Calculated properties

## o-Hf0.5Zr0.5O2(100) on a-SiO2, Zr atom (bonded to 6 O at 2.04 to 2.36 Å; 2.1 Å from the defect's centre; 6.3 Å into the orthorhombic Hf0.5Zr0.5O2 from the interface) at an O vacancy (charge 0; 5.7 Å into the orthorhombic Hf0.5Zr0.5O2 from the interface) in a stack
PBEsol ΔSCF on HSE06 geometries results
remark: atoms' shifts narrowly missed their lab check; one small model of the interface; the alloy is an ordered stand-in
E_B(Zr 3d, with defect) − E_B(Zr 3d, same atom without defect): -0.81 eV
initial-state part of the defect-induced Zr 3d BE shift (same atom, with vs. without the defect): -0.25 eV
Zr 3d ΔBE, final-state part (with defect minus without, same atom): -0.56 eV